DFT results

crystal	symmetry	case	method	remark	result
titanium orthosilicate	I-4, no. 82	(001) biaxial strain, ε = +3%	PBEsol	doubtful	shortest bond length from O to its first coordination sphere 1.630 Å
monoclinic Ba2BiTaO6	-	-	r2SCAN	-	shortest bond length from O to its first coordination sphere 1.996 Å; maximum distance from O to its first-shell neighbors 1.996 Å
scandium orthovanadate	P2/c, no. 13	-	r2SCAN	-	shortest bond length from O to its first coordination sphere 1.706 Å; maximum distance from O to its first-shell neighbors 1.861 Å
beta-gallium sesquioxide	C2/m, no. 12	-	r2SCAN	-	shortest bond length from O to its first coordination sphere 1.839 Å; maximum distance from O to its first-shell neighbors 2.077 Å
Bi2Si2O7	C2/m	-	r2SCAN	-	shortest bond length from O to its first coordination sphere 1.624 Å; maximum distance from O to its first-shell neighbors 1.643 Å
Ca2O2Cl3	C2/m, no. 12	-	r2SCAN	doubtful: two programs disagree under PBEsol	shortest bond length from O to its first coordination sphere 1.343 Å; maximum distance from O to its first-shell neighbors 1.343 Å
BaHfAs2O8	C2/m, no. 12	under 16 GPa	r2SCAN	doubtful: two programs disagree under PBEsol	shortest bond length from O to its first coordination sphere 1.645 Å
Li2PtO3	C2/m	-	r2SCAN	-	shortest bond length from O to its first coordination sphere 2.026 Å; maximum distance from O to its first-shell neighbors 2.179 Å
Ba2CaO3 (barium calcium oxide)	C2/c, no. 15	-	r2SCAN	-	shortest bond length from O to its first coordination sphere 2.183 Å; maximum distance from O to its first-shell neighbors 2.249 Å
TaAsO5	P4/nmm, no. 129	-3.6% strain applied along the [110] axis	r2SCAN	doubtful: two programs disagree under PBEsol	shortest bond length from O to its first coordination sphere 1.667 Å; maximum distance from O to its first-shell neighbors 2.180 Å